Calculations on monoclinic GaTe (C2/m) with DD-r²SCANH with spin-orbit coupling yield an offset of the lowest direct gap above the band gap computed with DD-r²SCANH of 0.02 eV. Calculations on 2H-SiC (P63mc) with DFT (r2SCAN) (remark: or more) yield a closest approach in energy of the next band to the lowest conduction band in the vicinity of the CBM of 5.00 eV and a vertical energy gap from the conduction band edge to the next band up of 5.00 eV. With r²SCANh, we obtain for Al7Ag8BO16 (P1) an atomic volume of 12 Å^3/atom. Calculations on MoSb2O6 (Fmm2) with hybrid DFT (HSE06) yield a calculated band gap of 3.0 eV. Calculations on Ni2B (I4/mcm) with r²SCAN, for its lowest face yield a specific surface energy of 2.41 J m⁻² and a Φ of 5.23 eV. With DFT (r2SCAN), we obtain for the (010) face of In2Li2GeSe6 (Cc) a surface energy of 0.3 J m⁻². Calculations on spinel CdCr2O4 (Fd-3m) with hybrid DFT (HSE06) yield a calculated band gap of 4.1 eV. Calculations on a neutral missing O atom in ordered Mg0.5Hg0.5O (R-3m) with DFT (r2SCAN) yield a net magnetic moment of the vacancy supercell relative to the pristine supercell of 0.00 μB. Calculations on Fe7Mn6 (C2/m) with DFT (r2SCAN) yield an atomic volume of 13 Å^3/atom. Calculations on interstitial P in Zr3Al3C (Fd-3m) with DFT (r2SCAN) (remark: with one C atom pushed out of its site) yield a volume occupied by a single inserted P atom of 16.7 Å^3. Calculations on FeCdO3 (Pnma) with DFT (r2SCAN) yield an atomic volume of 10 Å^3/atom. With r²SCAN+rVV10, we obtain for the (100) face of metamunirite (VNaO3) (another cut) (remark: perhaps lowered by a distortion) a surface energy of 0.8 J m⁻². With the study of a defect (r²SCAN+rVV10, against HSE06's band edges, with one trapped carrier's self-interaction removed), we obtain for a Na substitutional on In in In2Ba4Te2Se5 (P4/mbm) a defect formation energy for a midgap Fermi level, minimized over the allowed atomic chemical potentials of 0.43 eV. With DD-r²SCANH with spin-orbit coupling, we obtain for Na3ZrTaSi3O12 (Cc) a calculated band gap of 7.3 eV. With an optimally tuned hybrid (PBE-based), we obtain for Sr2BN2I (P21/m) a SR exact-exchange weight from optimal tuning of 27.8 % and a WF spread Ω for the orbital used to tune the hybrid of 4.12 Å². With DFT (r2SCAN), we obtain for ScHf2Sb (I-4) a ρ of 9.59 g/cm³, an energy relative to competing phases of 74 meV/atom, an E_coh per atom of 5.35 eV atom⁻¹ and a DOS at the Fermi level of 0.79 per eV per atom. With DFT (r2SCAN), we obtain for Al3Fe7 (R-3m) a ρ of 6.41 g/cm³, an energy relative to competing phases of 72 meV/atom, an E_coh per atom of 4.48 eV atom⁻¹ and a DOS at the Fermi level of 0.99 per eV per atom. With DD-r²SCANH with spin-orbit coupling, we obtain for Y3InO6 (R-3) an offset of the lowest direct gap above the band gap computed with DD-r²SCANH of 0.16 eV. With hybrid DFT (HSE06), we obtain for ThONH (P21/m) a calculated smallest valence-to-conduction band separation at the same k-point of 4.55 eV and a calculated E_gap with SO coupling of 4.19 eV. With DFT (r2SCAN), we obtain for the (001) face of Co2YGe2 (I4/mmm) (remark: on the Y side of (001), next to Ge and Y) a dissociation barrier of adsorbed H2 (r2SCAN) of 0.47 eV, a ΔE‡_diss from H2(g) (r²SCAN) of 0.33 eV and an ETS(H2 dissociation, r²SCAN) of 0.33 eV. With RPBE, we obtain for the (11-1) face of Ga2Pd2Mg7 (C2/m) (remark: on (11−1), next to Pd) an activation barrier Ea for dissociating gaseous H2 on the surface, calculated with the RPBE functional of 0.46 eV and a H2 dissociation TS energy (RPBE) of 0.46 eV. With DFT (r2SCAN), we obtain for TiRe3 (P4/mmm) a modulus of rigidity of 158 GPa and a Young modulus of 405 GPa. With DFT (r2SCAN), we obtain for IrMg2 (I4/mmm) an atomic volume of 17 Å^3/atom. With DD-r²SCANH, we obtain for V2Mg2O7 (C2/c) an offset of the lowest direct gap above the band gap computed with DD-r²SCANH of 0.12 eV.